Calculated properties

Formula & Case & Functional & Remark & Lowest eigenvalue of the saddle-point elastic dipole tensor relative to the orientation-averaged ground state (positive for lattice expansion) [eV] & ΔP_2 (ΔP_1 ≤ ΔP_2 ≤ ΔP_3), principal values of the saddle-point elastic dipole minus the orientation-averaged ground-state dipole, positive = expansive [eV] & max. principal value of the migration dipole tensor, transition state minus orientational average of the ground state (> 0 for expansion) [eV] \\
\hline
cubic AsB & migration of the Ca interstitial, path: the lowest for long-range travel, charge +2 & hybrid DFT (HSE06) & not checked against measurements & -16.9 & 12.5 & 12.5 \\
zinc-blende BN & vacancy-mediated La diffusion on the B sublattice, path: the lowest for long-range travel, charge -3 & DFT (r2SCAN) & not checked against measurements & -18.9 & 1.4 & 19.4 \\